| compound | symmetry | system | functional | remark | result |
|---|---|---|---|---|---|
| Hf$_{2}$ZrTi$_{2}$S$_{10}$ | C2/m | 2D slab, 2-layer | LDA | - | electron affinity 5.93 eV |
| 3C-SiC | F$\bar{4}$3m | gold incorporated on the silicon sublattice, substitution level 1/27 | PBEsol+D3 | doubtful | net spin moment of the cell 0.177 μB; largest spin moment on one atom 0.035 μB |
| ordered SnS$_{0.5}$Se$_{1.5}$ | Pmn2$_{1}$ | - | HSEsol | - | calculated band gap 1.28 eV |
| CdAlSbSe | R3m | (11-20) surface, 15.2 Å film | HSE12s | - | electron affinity 3.83 eV |